Computed values

With HSE06, we obtain for rhombohedral KHBr$_2$ in R$\bar{3}$m, #166 (uniaxially strained by -1.2% along [1$\bar{1}$00]) a lattice constant a of 5.150 Å, a lattice constant c of 19.30 Å, a density of 2.226 g/cm³, a mean distance to the nearest neighbour of 2.108 Å, a shortest distance from Br to its first shell of neighbours of 1.695 Å and a longest distance from Br to its first shell of neighbours of 1.695 Å.
With HSE03, we obtain for tetragonal TaCo$_2$B$_2$ in I4/mmm, #139 a volume of 9.4 Å³/atom.
With PET-OMat-S (machine-learned potential), we obtain for tetragonal LiTi$_2$As$_3$ in P$\bar{4}$m2, #115 (remark: without LO-TO splitting) a highest zone-center phonon frequency of 416 cm-1.
Calculations on RbCaIrH6 in F-43m with HSE06 yield a mean electron effective mass of 0.65 m_e.
Calculations on monoclinic Y$_2$SeS$_2$ in C2/m, #12 with PET-OMat-S (machine-learned potential) yield a shear modulus (Hill average) of 33.34 GPa, a Young's modulus (Hill average) of 80.82 GPa, a highest zone-centre vibration of the computed cell of 287.4 cm⁻¹, an energy of mixing from Y2Se3 and Y2S3 in the C2/m structure of -2.471 meV/atom, a Poisson's ratio (Hill average) of 0.212 and a longitudinal speed of sound in a polycrystal of 4.811 km/s.
With optB86b-vdW, we obtain for orthorhombic ordered Ta$_{1.5}$Nb$_{2.5}$Au in Amm2, #38 a density of states within about 0.2 eV of the Fermi level of 0.938 states/eV per atom.
With OFR2, we obtain for orthorhombic ZrWO$_4$ in Cmmm, #65 a density of states within about 0.2 eV of the Fermi level of 0.756 states/eV per atom.
With WC, we obtain for AgSn2 in R-3m a density of states within about 0.2 eV of the Fermi level of 0.528 states/eV per atom.
With HSE06, we obtain for GaAl5PAs5 in P3m1 (+2.4% biaxial strain in the (0001) plane, other dimensions held) a calculated band gap of 1.81 eV.
Calculations on HgN2 in C2/m with r2SCAN yield a formation energy of 0.06 eV/atom.
Calculations on orthorhombic BiAsS$_3$ in Pmn2$_1$, #31 with r2SCAN+D3(BJ)-ATM (remark: doubtful) yield a mean electronic relative permittivity of 11.08 and a long-wavelength refractive index (mean over directions) of 3.329.
Calculations on tetragonal Ir$_2$CuAl in P4mm, #99 with HSE06 yield a density of states within about 0.2 eV of the Fermi level of 0.483 states/eV per atom and a mean Fermi velocity of 4.803 10⁵ m/s.
Calculations on orthorhombic RuNO$_2$F$_6$ in Cmmm, #65 (P = 6 GPa) with LDA yield a lowest optical phonon at the zone centre (negative if imaginary) of -73.23 cm⁻¹.
With optB88-vdW, we obtain for HfNbRuZn in I4/mmm a volume of 16.8 Å³/atom.
Calculations on orthorhombic NbW in Cmme, #67 with HSEsol yield a calculated band gap of 0.00 eV.
Calculations on orthorhombic ordered Ge$_{0.25}$Si$_{0.75}$ in Pmma, #51 (uniaxially strained by +1% along [100]) with PBEsol yield an energy relative to the unstrained cell of 0.961 meV/atom and a uniaxial stress, positive in tension of 1.494 GPa.